{"compound": "trigonal Ag3Li3Cl5Br", "space_group": "No. 156", "system": "neutral missing Li atom (site 1 of 3), 36-site supercell", "method": "PBE+D3", "calculated widest gap near the Fermi level [eV]": 1.967, "calculated gap between filled and empty levels [eV]": 0.000}
{"compound": "monoclinic ordered Si0.375Ge0.625", "space_group": "No. 8", "method": "Tersoff (force field)", "volume [Å³ per atom]": 22.8}
{"compound": "hexagonal Ag3Li", "space_group": "No. 194", "system": "substitutional Zn on the Li site, +3% equibiaxial strain parallel to (0001), Zn doping level 16.7%", "method": "PBEsol", "remark": "doubtful", "density of states within about 0.4 eV of the Fermi level [states/eV per atom]": 0.251}
{"compound": "tetragonal NiBaS2(100) slab", "space_group": "No. 129", "system": "10.8-Å-thick slab", "method": "r²SCAN", "work function [eV]": 3.94}